{"formula": "SrP15", "sg": "P-1", "case": "(1-10) face, outermost layer P, subsurface 2 P (out of 5 P), 2 P, P, 3 P (out of 5 P) and 3 P", "xc": "r²SCAN+rVV10", "outward relaxation of surface P atoms relative to the slab center [Å]": 0.17}
{"formula": "ZrCr2", "sg": "I41/amd", "case": "(101) surface, ending in half a plane of Cr over Zr", "xc": "DFT (r2SCAN)", "outward relaxation of surface Cr atoms relative to the slab center [Å]": -0.01}
{"formula": "CuAuF5", "sg": "P-1", "case": "(010) face, outermost layer a half layer of Au, subsurface F", "xc": "DFT (r2SCAN)", "outward relaxation of surface Au atoms relative to the slab center [Å]": -0.89}
{"formula": "Cu2V6O15", "sg": "P-1", "case": "(2-10) surface, ending in Cu over V6O15", "xc": "DFT (r2SCAN)", "outward relaxation of surface Cu atoms relative to the slab center [Å]": -0.07}
{"formula": "LiZnPO4·H2O", "sg": "Pna2_1", "case": "(110) face, outermost layer a half layer of Li2H4, subsurface O", "xc": "DFT (r2SCAN)", "outward relaxation of surface H atoms relative to the slab center [Å]": 0.13, "outward relaxation of surface Li atoms relative to the slab center [Å]": -0.16}
{"formula": "beta-ferrous sulphate", "case": "(110) face, outermost layer O, subsurface O", "xc": "r²SCAN+U", "outward relaxation of surface O atoms relative to the slab center [Å]": 0.05}
{"formula": "Ba4MgSi2N6", "sg": "Fddd", "case": "(001) face, outermost layer Ba, subsurface Ba and 2 N", "xc": "DFT (r2SCAN)", "remark": "The ionisation energy lies outside the usual range, so it may be wrong", "outward relaxation of surface Ba atoms relative to the slab center [Å]": -1.38}
{"formula": "Sc2Te3 (scandium sesquitelluride)", "sg": "P2_1/m", "case": "(10-1) face, outermost layer Te, subsurface Te and Sc", "xc": "r²SCAN+rVV10", "outward relaxation of surface Te atoms relative to the slab center [Å]": 0.04}
{"formula": "Sr3SiO", "sg": "Pnma", "case": "(001) face, outermost layer 2 Sr, subsurface Sr", "xc": "r²SCAN+rVV10", "outward relaxation of surface Sr atoms relative to the slab center [Å]": -0.28}
{"formula": "Nd2HgO4", "sg": "C2/m", "case": "(311) face, outermost layer NdO, subsurface O", "xc": "DFT (r2SCAN)", "outward relaxation of surface Nd atoms relative to the slab center [Å]": -0.26}
{"formula": "Ti3Te", "sg": "I-4", "case": "(110) face, outermost layer Ti, subsurface Ti and Ti", "xc": "DFT (r2SCAN)", "outward relaxation of surface Ti atoms relative to the slab center [Å]": -0.48}
{"formula": "rutile magnesium difluoride", "sg": "P4_2/mnm", "case": "(110) face, outermost layer F, subsurface Mg2F2", "xc": "DFT (r2SCAN)", "outward relaxation of surface F atoms relative to the slab center [Å]": 0.02}
{"formula": "Y12Ni6Pb", "sg": "Im-3", "case": "(100) surface, ending in Ni over 4 Y and Y4Ni4Pb", "xc": "DFT (r2SCAN)", "outward relaxation of surface Ni atoms relative to the slab center [Å]": -1.10}
{"formula": "BaCu2As2", "sg": "I4/mmm", "case": "(101) face, outermost layer As, subsurface Cu", "xc": "DFT (r2SCAN)", "outward relaxation of surface As atoms relative to the slab center [Å]": -0.03}
{"formula": "K2AuBi", "sg": "Cmcm", "case": "(100) face, outermost layer K, subsurface AuBi", "xc": "r²SCAN+rVV10", "outward relaxation of surface K atoms relative to the slab center [Å]": -0.08}
{"formula": "MgTeO4", "sg": "P2/c", "case": "(11-1) face, outermost layer O, subsurface O and O", "xc": "DFT (r2SCAN)", "outward relaxation of surface O atoms relative to the slab center [Å]": -0.06}
{"formula": "CaZnFe(AsO4)2(O2)", "sg": "P-1", "case": "(112) face, outermost layer a half layer of Ca, subsurface O", "xc": "r²SCAN+U", "outward relaxation of surface Ca atoms relative to the slab center [Å]": -1.04}
{"formula": "Ni5Ga3", "sg": "Cmmm", "case": "(221) surface, ending in NiGa over Ni3Ga", "xc": "DFT (r2SCAN)", "outward relaxation of surface Ni atoms relative to the slab center [Å]": -0.14, "outward relaxation of surface Ga atoms relative to the slab center [Å]": 0.08}
{"formula": "ZrGa", "sg": "I4_1/amd", "case": "(103) face, outermost layer Zr, subsurface Zr and 2 Ga", "xc": "DFT (r2SCAN)", "outward relaxation of surface Zr atoms relative to the slab center [Å]": -0.25}
{"formula": "CoPd2Se2", "sg": "Ibam", "case": "(110) face, outermost layer a half layer of Pd, subsurface Se", "xc": "DFT (r2SCAN)", "outward relaxation of surface Pd atoms relative to the slab center [Å]": -0.50}
{"formula": "LaMg2Ni2", "sg": "C2/m", "case": "(001) face, outermost layer Mg, subsurface Ni", "xc": "DFT (r2SCAN)", "outward relaxation of surface Mg atoms relative to the slab center [Å]": -0.08}
{"formula": "L10 PdZn", "sg": "P4/mmm", "case": "(001) surface, ending in half a plane of Zn over Pd", "xc": "DFT (r2SCAN)", "outward relaxation of surface Zn atoms relative to the slab center [Å]": -0.28}
{"formula": "FeRh4Si2", "sg": "R-3m", "case": "(10-11) face, outermost layer Rh, subsurface Si, Rh and Fe", "xc": "DFT (r2SCAN)", "outward relaxation of surface Rh atoms relative to the slab center [Å]": -0.06}
{"formula": "Mg2Nb2O7", "sg": "C2/m", "case": "(021) surface, ending in O over O", "xc": "DFT (r2SCAN)", "outward relaxation of surface O atoms relative to the slab center [Å]": -0.10}